BaScGe [P4/nmm] | r2SCAN | E$_{form}$: -0.71 eV atom⁻¹
C$_9$H$_{16}$Cl$_2$NO$_8$Pr [P$\bar{1}$] | r2SCAN+rVV10 | E$_{form}$: -0.86 eV atom⁻¹